When Pd2AuZn3 (P4/mmm) is calculated with PET-OMAD-S (machine-learned potential), the polycrystalline shear modulus in the Voigt-Reuss-Hill approximation is 41.47 GPa, the E_VRH is 113.6 GPa, the C11 is 190.5 GPa, the C12 is 116.6 GPa, the C13 is 134.6 GPa and the C33 is 159.5 GPa.

When CdZnPbO4 (Imma) is calculated with PET-OMat-S (machine-learned potential), the polycrystalline shear modulus in the Voigt-Reuss-Hill approximation is 44.97 GPa, the E_VRH is 119.2 GPa, the Poisson's ratio (Voigt–Reuss–Hill average) is 0.326, the isotropic aggregate V_P is 4.805 km/s, the v_t (polycrystal) is 2.443 km/s and the Debye temperature derived from elastic moduli is 337.1 K.

When SrPd2Sb (R-3m) is calculated with PET-OMAD-S (machine-learned potential), the polycrystalline shear modulus in the Voigt-Reuss-Hill approximation is 30.91 GPa, the E_VRH is 79.30 GPa, the C11 is 151.4 GPa, the C12 is 58.25 GPa, the C13 is 22.80 GPa and the C33 is 78.95 GPa.

We ran PET-MAD-S 1.6 (machine-learned potential) on Sc2GeTe (R-3m) and found that its polycrystalline shear modulus in the Voigt-Reuss-Hill approximation is 48.44 GPa, its E_VRH is 115.4 GPa, its C11 is 123.7 GPa, its C12 is 25.27 GPa, its C13 is 35.59 GPa and its C33 is 121.2 GPa.

We ran PET-MAD-S 1.6 (machine-learned potential) on Ag2HgSnSe4 (I-42m) and found that its polycrystalline shear modulus in the Voigt-Reuss-Hill approximation is 10.19 GPa, its E_VRH is 28.50 GPa, its C11 is 53.55 GPa, its C12 is 43.16 GPa, its C13 is 43.58 GPa and its C33 is 53.87 GPa.

When Ti4ZnC2Sb (P-6m2) is calculated with PET-OMat-S (machine-learned potential), the polycrystalline shear modulus in the Voigt-Reuss-Hill approximation is 64.83 GPa, the E_VRH is 164.2 GPa, the C11 is 226.1 GPa, the C12 is 84.91 GPa, the C13 is 63.97 GPa and the C33 is 185.0 GPa.

We ran vdW-DF3-opt2 on LiBiS (P21/m) and found that its polycrystalline shear modulus in the Voigt-Reuss-Hill approximation is 14.16 GPa, its E_VRH is 35.80 GPa, its Poisson's ratio (Voigt–Reuss–Hill average) is 0.264, its isotropic aggregate V_P is 2.797 km/s, its v_t (polycrystal) is 1.584 km/s and its Debye temperature derived from elastic moduli is 181.0 K.

We ran rVV10 on Al4S4BrClI2 (P1) and found that its polycrystalline shear modulus in the Voigt-Reuss-Hill approximation is 8.48 GPa, its E_VRH is 21.77 GPa and its Poisson's ratio (Voigt–Reuss–Hill average) is 0.283.

We ran SevenNet-0 (machine-learned potential) on Cs3KH4O4 (P1) and found that its polycrystalline shear modulus in the Voigt-Reuss-Hill approximation is 9.86 GPa, its E_VRH is 25.61 GPa, its highest Gamma-point phonon wavenumber of the calculated cell is 3477 cm-1, its formation energy referenced to the Cmc21 phases of KHO and CsHO is 14.09 meV atom⁻¹, its Poisson's ratio (Voigt–Reuss–Hill average) is 0.298 and its isotropic aggregate V_P is 2.995 km/s.

We ran MACE-MPA-0+D3(BJ) (machine-learned potential) on In3AsS3 (Cm) and found that its polycrystalline shear modulus in the Voigt-Reuss-Hill approximation is 13.08 GPa, its E_VRH is 34.61 GPa, its Poisson's ratio (Voigt–Reuss–Hill average) is 0.323, its isotropic aggregate V_P is 3.343 km/s, its v_t (polycrystal) is 1.711 km/s and its Debye temperature derived from elastic moduli is 189.4 K.

When Mo2WB2 (P4/mbm) is calculated with PET-MAD-S 1.6 (machine-learned potential), the polycrystalline shear modulus in the Voigt-Reuss-Hill approximation is 158.9 GPa, the E_VRH is 393.4 GPa, the C11 is 472.6 GPa, the C12 is 141.1 GPa, the C13 is 143.9 GPa and the C33 is 448.6 GPa.

We ran PET-OMat-S (machine-learned potential) on AgGaGeSe4 (I-4) and found that its polycrystalline shear modulus in the Voigt-Reuss-Hill approximation is 17.27 GPa, its E_VRH is 43.37 GPa, its C11 is 43.15 GPa, its C12 is 18.94 GPa, its C13 is 24.23 GPa and its C33 is 46.12 GPa.